Computed values

| Formula | Case | Functional | Remark | Result |
|---|---|---|---|---|
| a-InGaZnO (In:Ga:Zn = 1:4:1) | Ga atom (bonded to 5 O at 1.82 to 2.27 Å), quenched structure 4, no defects | r2SCAN with semicore states | such values missed their lab check; a learned potential made the glass | ⁷¹Ga NMR quadrupolar coupling parameter C_Q -22.3 MHz |
| regular Ga-O bond near the interface of amorphous SiO2 on β-Ga2O3(-201) | 0.0 Å into the β-Ga2O3 from interface 1, total charge 0, reaction: Ga-O + HCl → Ga-Cl + H-O | r2SCAN+rVV10 + transition-state theory with a kT/h prefactor | one path at one site in one model; the bonds that change differ from those named; not checked against measurements | lg(kf/s⁻¹), ZPE-corrected, at 125 °C -3.8; lg(kf/s⁻¹), ZPE-corrected, at 400 °C 3.3; log10(k_reverse [s⁻¹]) at 125 °C, incl. ZPE -4.9; log10(k_reverse [s⁻¹]) at 400 °C, incl. ZPE 2.6 |